Q: What does r2SCAN give for Pd$_{2}$Ni intermetallic in No. 139 (uniaxial strain ∥ [001]: +1%)?
A: The magnetic moment is 0.54 μB/atom.

Task: estimate the HSE06 result for Au$_{2}$In intermetallic in No. 63.
Answer: ΔE$_{f}$ -0.13 eV/atom

Task: estimate the HSE12s result for CuAg intermetallic in No. 141.
Answer: electronic DOS in a window of about ±0.2 eV centered on the Fermi energy 0.236 states/eV per atom and average Fermi velocity 14.13 10⁵ m/s

Task: estimate the r2SCAN result for gold indium aluminum telluride (AuIn$_{4}$AlTe$_{8}$) in No. 111.
Answer: ΔE$_{f}$ -0.43 eV/atom

Q: What does PBEsol give for ScCo4Au in F-43m?
A: The largest on-site spin moment is 1.505 μ_B, the Poisson's ratio (Hill) is 0.319, the longitudinal wave speed c$_{L}$ in a polycrystal is 5.289 km s⁻¹, the aggregate shear-wave velocity V$_{S}$ is 2.730 km s⁻¹ and the elastic-constant Debye temperature T$_{D}$ is 388.8 K.

Task: estimate the r2SCAN+D3(BJ)-ATM result for ScLu$_{3}$N$_{2}$O$_{3}$ in No. 8 (remark: doubtful: it includes the strain energy of another functional's geometry).
Answer: ΔE$_{f}$ -2.89 eV/atom

Task: estimate the HSE06 result for strontium aluminum gallium sulfide (SrAlGaS$_{4}$) in No. 23.
Answer: calculated bandgap energy 4.47 eV

Q: What does HSE06 give for RhZnSn intermetallic in No. 216?
A: The wavenumber of the lowest-lying optical phonon at the Brillouin zone centre (negative if imaginary) is 152.3 cm⁻¹.

Q: What does r2SCAN give for ordered Cs$_{0.5}$K$_{0.5}$SbS$_{0.5}$Se$_{1.5}$ in No. 1?
A: The electron band mass is 0.59 m₀.

Q: What does PBEsol give for manganese tin fluoride (MnSnF$_{6}$) in No. 148 (remark: not the ground state)?
A: The wavenumber of the lowest-lying optical phonon at the Brillouin zone centre (negative if imaginary) is 72.61 cm⁻¹.

Task: estimate the EAM (force field) result for Al$_{3}$NiPtCuZr$_{3}$ in No. 174.
Answer: G$_{Hill}$ 19.67 GPa, Young's modulus E in the Hill approximation 55.75 GPa, C$_{11}$ 128.0 GPa, C$_{12}$ 94.19 GPa, C$_{13}$ 119.2 GPa and C$_{33}$ 142.2 GPa

Q: What does SG4 give for yttrium cobalt aluminum silicide (Y$_{3}$CoAl$_{3}$Si$_{2}$) in No. 189?
A: The wavenumber of the lowest-lying optical phonon at the Brillouin zone centre (negative if imaginary) is 140.7 cm⁻¹.

Q: What does r2SCAN give for MgSc$_{2}$Ga intermetallic in No. 123?
A: The volume per atom is 20.4 Å³ per atom.

Task: estimate the PBEsol result for ordered MgBiS$_{2}$Br$_{0.5}$Cl$_{0.5}$ in No. 8 (remark: without LO-TO splitting).
Answer: highest Γ-point phonon frequency 349 cm⁻¹

Q: What does PBEsol give for α-PbO2-type stannic oxide ([010]–[100] shear strain: +5.4%) (remark: doubtful)?
A: The mean electronic dielectric constant ε$_{∞}$ is 4.862 and the directionally averaged long-wavelength refractive index is 2.205.
Measurements on unstrained SnO2 (P42/mnm) find a refractive index of 2 (at 589 nm). Measurements on unstrained SnO2 (rutile, P42/mnm) find an electronic permittivity of 4 (directional average).

Q: What does HSE03 give for PbSn$_{2}$GeSe$_{8}$ in No. 10?
A: The calculated bandgap energy is 0.00 eV.

Q: What does MACE-MPA-0 (machine-learned potential) give for GdScO3 in Pnma (-3% uniaxial strain along [001])?
A: The E(ε) − E(0) is 7.334 meV/atom and the applied uniaxial stress (σ > 0 for tension) is -5.945 GPa.

Q: What does r2SCAN give for Ga$_{2}$STe$_{2}$ in No. 44?
A: The ΔE$_{f}$ is -0.53 eV/atom.

Task: estimate the PBEsol result for mercury thallium lead bromide (HgTl$_{2}$PbBr$_{4}$) in No. 12 (under biaxial strain of -2.25% in the (010) plane, other dimensions fixed) (remark: without LO-TO splitting).
Answer: highest Γ-point phonon frequency 136 cm⁻¹

Task: estimate the r2SCAN result for Sn$_{4}$PbSeTe$_{4}$ in No. 107.
Answer: unit cell dimension a 4.493 Å, unit-cell parameter c 32.05 Å, calculated density 6.527 g/cm3 and mean distance to the closest neighbouring atom 2.984 Å

Task: estimate the PBEsol result for Y2HfInN in P4/mmm.
Answer: C$_{33}$ 257.4 GPa, C$_{44}$ 72.35 GPa, polarization-averaged intraband plasma energy 3.955 eV, unscreened plasma energy in the basal plane 4.174 eV, ω$_{p}$ ∥ c 3.474 eV and ⟨ρλ⟩ (orientational average) 13.62 10⁻¹⁶ Ω m²

Q: What does AM05 give for TiTa2Al4 in I4/mmm?
A: The ΔE$_{f}$ is -0.21 eV/atom.

Q: What does rev-vdW-DF2 give for YLuCuO2 in I4mm (remark: doubtful: it includes the strain energy of another functional's geometry)?
A: The ΔE$_{f}$ is -2.46 eV/atom.

Q: What does r2SCAN give for BeHgMnTe3 in Imm2 (remark: not the ground state)?
A: The magnetic moment is 0.83 μB/atom.